We ran PBE0-D3(BJ) on r2SCAN+rVV10 geometries on the reaction Ti-O + HCl → Ti-Cl + H-O of one molecule with one Ti-O bond in amorphous TiO2 (at one 1.92 Å bond picked for a low transition state, with the attacked Ti bonded to 5 O, and the leaving O to 3 Ti at angles of 101° and 131° to the bond) (remark: the same calculation in r2SCAN+rVV10 missed its lab check on reaction energies; a learned potential made the glass; other bonds change too; the search is unsure in glasses with a metal; the attacked bond doesn't fully break) and found that its ΔrE relative to the infinitely separated molecule and glass, negative if exoergic is -0.05 eV. We ran r2SCAN+rVV10//rev-vdW-DF2 on cyclo[C(CH2CH3)(SiI)CHCHCHCH]* → EtCp* + SiI* on Co/Si-terminated CoSi2(110) (remark: not checked against measurements) and found that its ΔEr (each adsorbed species calculated separately) is -0.59 eV. When the reaction Cu(cod)* → Cu(cyclo[CCH2CH2CHCHCH2CH2CH])* + H* on Al/Cu-terminated θ-CuAl2(101) (cod: 1,5-cyclooctadiene) is calculated with RPBE//rev-vdW-DF2 (remark: this method puts whole depositions too far uphill), the ΔEr (each adsorbed species calculated separately) is 0.23 eV. When adsorbed PCH3 → adsorbed CH3 + adsorbed P on η2-CuAl(001) with Al/Cu termination, lattice axes labelled so that b < c < a is calculated with RPBE//rev-vdW-DF2 (remark: not checked against measurements), the ΔEr (each adsorbed species calculated separately) is -0.57 eV. We ran RPBE//r2SCAN+rVV10 on the reaction CH3* + H* → CH4(g) (recombinative desorption) at two bonded surface atoms (Ga-CH3 and Bi-H) on otherwise unpassivated GaAs(110) surface (surface supercell of 1.35 nm²) (remark: not checked against measurements) and found that its reaction energy ΔEr to the isolated products is -1.33 eV, its energy of reaction to the adsorbed products (desorption not included) is -1.19 eV and its energy needed to release the adsorbed product into the gas phase is -0.14 eV. We ran r2SCAN on r2SCAN+rVV10 geometries on the reaction Te-O + NH3 → Te-NH2 + H-O of one molecule with one Te-O bond in TeO2 in non-crystalline form (minimum encountered when sampling such bonds) (remark: the same calculation in r2SCAN+rVV10 missed its lab check on reaction energies; a learned potential made the glass) and found that its ΔrE relative to the infinitely separated molecule and glass, negative if exoergic is 0.23 eV. We ran RPBE//rev-vdW-DF2 on the loss of one H atom from adsorbed N2H4 to the Rh(100) surface, leaving NH2NH* and H* (remark: not checked against measurements) and found that its ΔEr (each adsorbed species calculated separately) is -0.23 eV. We ran optB88-vdW//rev-vdW-DF2 on the reaction Hf(NH3)Cp2Cl2* → Hf(HCl)(NH2)Cp2Cl* on Hf/N-terminated HfN(100) (remark: this method puts whole depositions too far uphill; an adsorbate's ring lies on the surface, and has nearly left its metal) and found that its ΔEr (each adsorbed species calculated separately) is -0.21 eV. We ran RPBE//rev-vdW-DF2 on the reaction cyclo[C(CH2)CCCHCH(O)]* → cyclo[C(CH)CCCHCH(O)]* + H* on Ir(100) (remark: not checked against measurements) and found that its ΔEr (each adsorbed species calculated separately) is 0.41 eV. When the ligand transfer F* + BCl3 → Cl* + BFCl2, which hands Cl to a top Ga atom (originally bonded to 5 F; already with 2 Cl in place of as many F) on five-coordinate site of GaF3(01-12) (cell area 2.01 nm²) is calculated with rev-vdW-DF2//r2SCAN+rVV10 (remark: not checked against measurements; other bonds change too), the ΔE_rxn (separated reactants → separated products) is -0.13 eV, the ΔE_rxn (separated reactants → adsorbed products, before desorption) is -0.75 eV and the energy of the desorbed gaseous product relative to its adsorbed state is 0.62 eV. When the reaction of adsorbed MoCl5 with adsorbed SiI3 to adsorbed MoCl4 and adsorbed SiClI3 on Si-terminated hexagonal MoSi2(10-11) is calculated with RPBE//rev-vdW-DF2 (remark: this method puts whole depositions too far uphill; the surface itself rearranges; an adsorbate has partly split), the ΔEr (each adsorbed species calculated separately) is -0.05 eV. When the ligand transfer F* + SiBr4 → Br* + SiFBr3, which hands Br to a top Al atom (originally bonded to 3 O and 3 F) on fluorinated alpha-Al2O3(0001), 15.3 F/nm² (cell area 1.37 nm²) is calculated with rev-vdW-DF2//r2SCAN+rVV10 (remark: not checked against measurements; a surface atom is also pulled from its site), the ΔE_rxn (separated reactants → adsorbed products, before desorption) is 1.72 eV. We ran rev-vdW-DF2 on the reaction Al(CH3CH(CH2)CH3)2(iPr-amd)* → Al(CH3CH(CH2)CH3)(iPr-amd)* + CH3CH(CH2)CH3* on Al-terminated Ni2Al3(10-11) (iPr-amd: N,N'-diisopropylacetamidinate) (remark: this method puts whole depositions too far uphill) and found that its ΔEr (each adsorbed species calculated separately) is -1.26 eV. When the reaction Al-O + NH3 → Al-NH2 + H-O of one molecule with one Al-O bond in LaAlO3 in non-crystalline form (single site picked for low TS energy, d(Al–O) = 1.78 Å, attacked Al coordination 4 O, leaving O coordination 2 Al + 2 La, angles to the bond at that O = 99°, 109°, 136°) is calculated with r2SCAN on r2SCAN+rVV10 geometries (remark: the same calculation in r2SCAN+rVV10 missed its lab check on reaction energies; a learned potential made the glass; other bonds change too; the search is unsure in glasses with a metal; includes a lasting rearrangement of the glass), the ΔrE relative to the infinitely separated molecule and glass, negative if exoergic is 0.59 eV. We ran optB88-vdW//rev-vdW-DF2 on the elementary step Si2H6* → SiH3SiH2* + H* on NbSi2(10-12) (Si termination) with CH3O pre-adsorbed at 7.8 per nm² (A = 1.53 nm²) (remark: not checked against measurements; the surface itself rearranges; an adsorbed state may be short-lived; it may split as it lands) and found that its ΔEr (each adsorbed species calculated separately) is 0.77 eV. When the reaction Al(CH3)2F* → Al(CH3)F* + CH3* on Al/Ru-terminated RuAl(110) is calculated with rev-vdW-DF2 (remark: this method puts whole depositions too far uphill), the ΔEr (each adsorbed species calculated separately) is -0.15 eV.